- the reactant complex of the gas-phase protolysis Zr(OH)3Cl + H2O → Zr(OH)4 + HCl, singlet: ωB97X-D3(BJ) H-Cl distance (bond that the reaction forms) 2.66 Å, H-Cl Mayer bond order (bond that the reaction forms) 0.02
- pre-reactive complex for the protonolysis reaction BCl2NH2 + NH3 → BCl(NH2)2 + HCl in the gas phase, total electron spin 0: ωB97X-D3(BJ) H-Cl distance (bond that the reaction forms) 2.87 Å, H-Cl Mayer bond order (bond that the reaction forms) 0.00